Calculated properties

r²SCAN run on a-InGaZnO (In:Ga:Zn = 1:4:1), O atom (bonded to 3 Ga at 1.86 to 1.91 Å), quenched structure 7, no defects (remark: such values missed their lab check; a learned potential made the glass) finished: ¹⁷O QCC (C_Q) = 4.34 MHz, ηQ = 0.60
LAK on r²SCAN geometries run on a-InGaZnO (In:Ga:Zn = 1:2:1), O atom (bonded to 3 Ga; 3.68 Å from the defect) at interstitial H (charge +1; as a hydroxyl; nearest metals Ga at 2.3 Å, In at 2.6 Å, Ga at 2.8 Å, Ga at 2.8 Å and Ga at 2.9 Å) (remark: such values missed their lab check; a learned potential made the glass) finished: ¹⁷O QCC (C_Q) = 6.01 MHz
HSE06 on r²SCAN geometries run on amorphous InGaZnO4 (cooled at 3 K/ps), O atom (neighbours Ga at 1.80 Å (which has 4 O), Zn at 1.96 Å (4 O), Zn at 1.99 Å (5 O); 3.98 Å from the defect) at an O vacancy holding one H (charge -1; as H on metal; the missing O was bonded to 2 In and 2 Zn; nearest metals In at 1.7 Å, Zn at 1.9 Å, In at 2.1 Å, Zn at 2.4 Å and Ga at 3.4 Å) (remark: such values missed their lab check; a learned potential made the glass; it may ionize in a larger cell; metals trap two of the electrons, and in HSE06 such forms are almost never as stable as charge +1) finished: ¹⁷O QCC (C_Q) = -4.81 MHz, ηQ = 0.87
r²SCAN run on a-InGaZnO (In:Ga:Zn = 1:3:2), O atom (bonded to 3 Ga and 1 Zn; 2.70 Å from the defect) at an O vacancy with one H 3.6 Å away (charge -1; as H on metal; the missing O was bonded to 1 Ga and 3 Zn; the metals nearest to the vacant site are Zn at 1.2 Å, Ga at 1.6 Å, Zn at 2.4 Å, Ga at 3.0 Å and Ga at 3.5 Å) (remark: such values missed their lab check; a learned potential made the glass; metals trap two of the electrons, and in HSE06 such forms are almost never as stable as charge +1) finished: ¹⁷O QCC (C_Q) = 2.94 MHz, ηQ = 0.32
HSE06 on r²SCAN geometries run on amorphous In-Zn mixed oxide with a molar In-to-Zn ratio of 2:1, O atom (bonded to 3 In; 3.00 Å from the defect) (the higher in coupling of 2 such) at an O vacancy (charge +2; the missing O was bonded to 3 In and 1 Zn; nearest metals Zn at 2.0 Å, In at 2.4 Å, In at 2.5 Å, In at 2.6 Å and In at 3.3 Å) (remark: such values missed their lab check; a learned potential made the glass) finished: ¹⁷O QCC (C_Q) = 4.50 MHz
LAK on r²SCAN geometries run on amorphous In-Ga mixed oxide with a molar In-to-Ga ratio of 1:2, O atom (bonded to 3 In and 1 Ga; 3.61 Å from the defect) at interstitial H (charge +1; as a hydroxyl; nearest metals Ga at 2.3 Å, Ga at 2.4 Å, In at 2.5 Å, Ga at 3.0 Å and In at 3.0 Å) (remark: such values missed their lab check; a learned potential made the glass) finished: ¹⁷O QCC (C_Q) = -1.34 MHz
r²SCAN run on amorphous Ga-Zn mixed oxide with a molar Ga-to-Zn ratio of 2:1, O atom (bonded to 3 Ga and 1 Zn; to 2 Ga and 2 Zn without the defect; 2.16 Å from the defect) at an O vacancy (charge +2; the missing O was bonded to 2 Ga and 1 Zn; nearest metals Ga at 2.1 Å, Zn at 2.1 Å, Ga at 2.5 Å, Zn at 2.8 Å and Ga at 3.1 Å) (remark: such values missed their lab check; a learned potential made the glass; includes a lasting rearrangement of the glass) finished: ¹⁷O QCC (C_Q) = 2.49 MHz, ηQ = 0.46
HSE06 on r²SCAN geometries run on amorphous In-Ga-Zn oxide (In:Ga:Zn = 3:2:1), O atom (bonded to 2 In and 2 Ga at 1.93 to 2.47 Å), defect-free, quenched sample 7 (remark: such values missed their lab check; a learned potential made the glass) finished: ¹⁷O QCC (C_Q) = -2.61 MHz
HSE06 on r²SCAN geometries run on amorphous Ga-Zn oxide (Ga:Zn = 1:1), O atom (bonded to 2 Ga and 1 Zn; 3.48 Å from the defect) at interstitial H (charge -1; as a hydroxyl; nearest metals Zn at 2.4 Å, Zn at 2.5 Å, Ga at 2.6 Å, Ga at 2.7 Å and Zn at 2.7 Å) (remark: such values missed their lab check; a learned potential made the glass; metals trap two of the electrons; includes a lasting rearrangement of the glass) finished: ¹⁷O QCC (C_Q) = 5.77 MHz
LAK on r²SCAN geometries run on amorphous In-Zn mixed oxide with a molar In-to-Zn ratio of 1:2, O atom (bonded to 1 In and 3 Zn; 2.91 Å from the defect) at an O vacancy (charge +2; the missing O was bonded to 3 In and 1 Zn; nearest metals In at 2.2 Å, Zn at 2.2 Å, In at 2.5 Å, In at 2.5 Å and Zn at 3.2 Å) (remark: such values missed their lab check; a learned potential made the glass; includes a lasting rearrangement of the glass) finished: ¹⁷O QCC (C_Q) = 3.45 MHz
r²SCAN run on amorphous Ga-Zn mixed oxide with a molar Ga-to-Zn ratio of 5:1, O atom (bonded to 2 Ga and 1 Zn; 3.05 Å from the defect) at interstitial H (charge -1; as a hydroxyl; nearest metals Ga at 2.3 Å, Zn at 2.4 Å, Ga at 2.6 Å, Ga at 3.1 Å and Zn at 3.2 Å) (remark: such values missed their lab check; a learned potential made the glass; metals trap two of the electrons) finished: ¹⁷O QCC (C_Q) = 4.69 MHz, ηQ = 0.86
r²SCAN run on a-InGaZnO (In:Ga:Zn = 2:3:1), O atom (bonded to 1 In and 2 Ga; 3.45 Å from the defect) at an O vacancy (charge +2; the missing O was bonded to 1 In and 2 Ga; nearest metals Ga at 2.0 Å, In at 2.0 Å, Ga at 3.0 Å, Ga at 3.1 Å and Ga at 3.5 Å) (remark: such values missed their lab check; a learned potential made the glass) finished: ¹⁷O QCC (C_Q) = 5.42 MHz, ηQ = 0.35
HSE06 on r²SCAN geometries run on amorphous In2O3, O atom (bonded to 3 In; to 4 In without the defect; 3.48 Å from the defect) at interstitial H (charge +1; as a hydroxyl; nearest metals In at 2.4 Å, In at 2.7 Å, In at 2.7 Å, In at 2.8 Å and In at 2.8 Å) (remark: such values missed their lab check; a learned potential made the glass) finished: ¹⁷O QCC (C_Q) = -2.89 MHz
HSE06 on r²SCAN geometries run on amorphous Ga-Zn oxide (Ga:Zn = 1:2), O atom (neighbours Ga at 1.83 Å (which has 4 O), Zn at 1.92 Å (3 O), Zn at 2.03 Å (4 O); 2.67 Å from the defect) at an O vacancy holding one H (charge -1; as H on metal; the missing O was bonded to 1 Ga and 3 Zn; nearest metals Zn at 1.3 Å, Ga at 1.7 Å, Zn at 2.0 Å, Zn at 2.1 Å and Zn at 3.2 Å) (remark: such values missed their lab check; a learned potential made the glass; it may ionize in a larger cell; metals trap two of the electrons, and in HSE06 such forms are almost never as stable as charge +1) finished: ¹⁷O QCC (C_Q) = 4.33 MHz, ηQ = 0.31
LAK on r²SCAN geometries run on amorphous In-Ga mixed oxide with a molar In-to-Ga ratio of 1:5, O atom (bonded to 3 Ga; 3.09 Å from the defect) at an O vacancy (charge +2; the missing O was bonded to 3 Ga; nearest metals Ga at 2.1 Å, Ga at 2.5 Å, Ga at 2.8 Å, Ga at 3.1 Å and Ga at 3.2 Å) (remark: such values missed their lab check; a learned potential made the glass) finished: ¹⁷O QCC (C_Q) = 3.89 MHz
r²SCAN run on amorphous In-Ga mixed oxide with a molar In-to-Ga ratio of 1:1, O atom (bonded to 1 In and 2 Ga; 3.56 Å from the defect) at an O vacancy (charge 0; the missing O was bonded to 1 In and 2 Ga; nearest metals Ga at 1.5 Å, In at 1.6 Å, Ga at 2.6 Å, Ga at 3.3 Å and In at 3.4 Å) (remark: such values missed their lab check; a learned potential made the glass) finished: ¹⁷O QCC (C_Q) = 5.28 MHz, ηQ = 0.66